Computed values

| Compound | Case | Functional | Remark | Result |
|---|---|---|---|---|
| H-terminated Si(111) (one H per top-layer Si atom) | surface Si atom (bonded to 3 Si, and to S of the adsorbate; level with the adsorbate-free surface's top heavy atom) beside reacted atomic S (turned into SH (with H from the slab, on Si)), adsorbate coverage of 0.87 per nm² | PBEsol ΔSCF on r²SCAN+rVV10 geometries | its lab check passed, but had no case like this; other products may be lower | binding energy E_b of the silicon 2p3/2 level with respect to the vacuum level of the surface without adsorbates (calibrated to one measured line) 104.63 eV; Si 2p3/2 BE shift from the substrate signal 0.51 eV |
| fluorinated monoclinic HfO2(-111), with 18.3 F per nm² | Si atom (bonded to 3 H and N) of intact adsorbed SiH3(NiPr2), coverage 0.76 per nm² | HSE06 ΔSCF on r²SCAN+rVV10 geometries | its lab check passed, but had no case like this; the surface is metastable, as it has a lower form; a bond of the surface opens | binding energy E_b of the silicon 2p3/2 level with respect to the vacuum level of the surface without adsorbates (calibrated to one measured line) 106.92 eV |
| dimerized (100) surface of Si0.5Ge0.5 with (2×1) periodicity and one chlorine atom adsorbed on each dimer atom | surface Si atom (bonded to Cl and 2 Ge, and to O of the adsorbate; 1.7 Å below the adsorbate-free surface's top heavy atom) beside reacted N2O (split into N2 (with no bond to the surface) and O (on Si)), adsorbate coverage of 0.82 per nm² | HSE06 ΔSCF on r²SCAN+rVV10 geometries | one random arrangement of the alloy; other products may be lower | binding energy E_b of the silicon 2p3/2 level with respect to the vacuum level of the surface without adsorbates (calibrated to one measured line) 106.99 eV; Si 2p3/2 BE shift from the substrate signal 1.55 eV |
| β-Si3N4(10-10) slab terminated by 4.5 NH2 and 4.5 NH per square nanometer of surface | surface Si atom (bonded to 3 N, and to S of the adsorbate; 1.7 Å below the adsorbate-free surface's top heavy atom) beside the adsorbed product of the step NH2* + H2S → SH* + NH3, adsorbate coverage of 0.76 per nm² | r²SCAN ΔSCF on r²SCAN+rVV10 geometries | its lab check passed, but had no case like this; the product may have lower forms | binding energy E_b of the silicon 2p3/2 level with respect to the vacuum level of the surface without adsorbates (calibrated to one measured line) 105.79 eV; Si 2p3/2 BE shift from the substrate signal 0.22 eV; Si 2p3/2 core-level shift excluding final-state screening, relative to the same line of the substrate 0.35 eV; final-state contribution to the Si 2p3/2 core-level shift relative to the substrate peak -0.13 eV |